Computed values

When HO2⁻(aq) (singlet, protonated at O; ligand, in any protonation state: peroxide) is calculated with B3LYP-D4/C-PCM with 12 explicit outer waters, the average number of H-bonds donated to outer-shell waters is 1 and the avg. no. of H-bonds accepted from outer H₂O is 4.7.

When aqueous HP2O7³⁻ (singlet, protonated at phosphoryl O; ligand, in any protonation state: pyrophosphate) is calculated with B3LYP-D4/C-PCM with 12 explicit outer waters, the average number of H-bonds donated to outer-shell waters is 0.7 and the avg. no. of H-bonds accepted from outer H₂O is 12.3.

We ran B3LYP-D4/C-PCM with 12 explicit outer waters on a molecule of C4H7NO4 in an aqueous environment (singlet, closed by a hydrogen bond from an acidic OH to another of its oxygens, protonated at amine N and carboxyl O; ligand, in any protonation state: L-aspartate) and found that its average number of H-bonds donated to outer-shell waters is 2.7 and its avg. no. of H-bonds accepted from outer H₂O is 4.3.

When H2P2O7²⁻ dissolved in water (singlet, protonated at phosphoryl O ×2; ligand, in any protonation state: pyrophosphate) is calculated with B3LYP-D4/C-PCM with 12 explicit outer waters, the average number of H-bonds donated to outer-shell waters is 2 and the avg. no. of H-bonds accepted from outer H₂O is 11.3.

We ran B3LYP-D4/C-PCM with 12 explicit outer waters on CN⁻(aq) (singlet; ligand, in any protonation state: cyanide) and found that its average number of H-bonds donated to outer-shell waters is 0.0 and its avg. no. of H-bonds accepted from outer H₂O is 3.7.

When C7H5O3⁻(aq) (singlet, protonated at phenolic O; ligand, in any protonation state: salicylate) is calculated with B3LYP-D4/C-PCM with 12 explicit outer waters, the average number of H-bonds donated to outer-shell waters is 0.0 and the avg. no. of H-bonds accepted from outer H₂O is 5.

When aqueous C2H4O7P2⁴⁻ (singlet, protonated at alcohol O; ligand, in any protonation state: 1-hydroxyethane-1,1-diphosphonate) is calculated with B3LYP-D4/C-PCM with 12 explicit outer waters, the average number of H-bonds donated to outer-shell waters is 0.0 and the avg. no. of H-bonds accepted from outer H₂O is 14.7.

When C3H3O4⁻(aq) (singlet, closed by a hydrogen bond from an acidic OH to another of its oxygens, protonated at carboxyl O; ligand, in any protonation state: malonate) is calculated with B3LYP-D4/C-PCM with 12 explicit outer waters (remark: a structure keeps a stray imaginary mode), the average number of H-bonds donated to outer-shell waters is 0.0 and the avg. no. of H-bonds accepted from outer H₂O is 6.3.

We ran B3LYP-D4/C-PCM with 12 explicit outer waters on aqueous C2H8O7P2 (singlet, closed by a hydrogen bond from an acidic OH to another of its oxygens, protonated at alcohol O and phosphoryl O ×4; ligand, in any protonation state: 1-hydroxyethane-1,1-diphosphonate) and found that its average number of H-bonds donated to outer-shell waters is 4.3 and its avg. no. of H-bonds accepted from outer H₂O is 6.

We ran B3LYP-D4/C-PCM with 12 explicit outer waters on a molecule of C6H9N3O2 in an aqueous environment (singlet, protonated at amine N and ring N; ligand, in any protonation state: L-histidinate) and found that its average number of H-bonds donated to outer-shell waters is 3.3 and its avg. no. of H-bonds accepted from outer H₂O is 5.

We ran B3LYP-D4/C-PCM with 12 explicit outer waters on the C2H6NO2 monocation in an aqueous medium (singlet, protonated at O on N, amide N and carbonyl O; ligand, in any protonation state: acetohydroxamate) and found that its average number of H-bonds donated to outer-shell waters is 3 and its avg. no. of H-bonds accepted from outer H₂O is 1.3.

When C6H14NO3⁻(aq) (singlet, protonated at alcohol O ×2; ligand, in any protonation state: triethanolamine) is calculated with B3LYP-D4/C-PCM with 12 explicit outer waters, the average number of H-bonds donated to outer-shell waters is 0.0 and the avg. no. of H-bonds accepted from outer H₂O is 6.